{"compound": "rhombohedral CaCNSb", "space_group": "R3m", "system": "under 1 GPa pressure", "method": "MACE-MPA-0 (machine-learned potential)", "frequency of the lowest Γ-point optical mode (negative values denote imaginary frequencies) [cm^-1]": 90.32}
{"compound": "orthorhombic Co3NiSi8", "space_group": "Pmmm", "system": "uniaxial strain ε = +3% along [100]", "method": "DFT-PBE", "cell volume per atom [Å3/atom]": 13}
{"compound": "trigonal BeZnSeTe", "space_group": "P3m1", "system": "(0001)-plane biaxial strain: -1.5%", "method": "DFT-PBE", "energy relative to the unstrained structure [meV per atom]": 4.402, "direction-averaged in-plane stress σip (positive for tension) [GPa]": -2.011}
{"compound": "TiS2", "system": "2D form, in the unit cell of TiSe2", "method": "WC", "CBM depth below vacuum [eV]": 5.7}
{"compound": "hexagonal GaN", "space_group": "P63/mmc", "method": "rSCAN", "total energy per atom referenced to the wurtzite (B4) structure [meV per atom]": 548.8}
{"compound": "trigonal Ca5NiAl4P5", "space_group": "P3m1", "method": "DFT-PBE", "cell volume per atom [Å3/atom]": 22}
{"compound": "rhombohedral HfSnO4", "space_group": "R-3m", "method": "PET-MAD-S 1.6 (machine-learned potential)", "cell volume per atom [Å3/atom]": 11}
{"compound": "cubic Cs2CuInI6", "space_group": "Fm-3m", "method": "DFT-PBE", "calculated bandgap [eV]": 0.0}
{"compound": "orthorhombic TiNbC2", "space_group": "Imma", "method": "PET-OMat-S (machine-learned potential)", "cell volume per atom [Å3/atom]": 11}
{"compound": "TaNbP2", "space_group": "Imm2", "system": "-3% biaxial strain in the (010) plane", "method": "DFT-PBE", "energy relative to the unstrained structure [meV per atom]": 29.63, "direction-averaged in-plane stress σip (positive for tension) [GPa]": -10.04}
{"compound": "tetragonal FePt4Co3", "space_group": "P-4m2", "system": "(001)-plane biaxial strain: +1.5%", "method": "DFT-PBEsol", "lattice constant a [angstrom]": 3.797, "c-axis length [angstrom]": 7.313, "density [g/cm³]": 15.96, "mean nearest-neighbour (NN) spacing [angstrom]": 2.581, "distance from cobalt to the closest atom in its first coordination shell [angstrom]": 2.541, "longest Co–neighbour distance in the first coordination sphere [angstrom]": 2.716}
{"compound": "KNaCr2Se4", "space_group": "C2/m", "system": "spins ferromagnetic", "method": "vdW-DF-cx", "cell volume per atom [Å3/atom]": 22}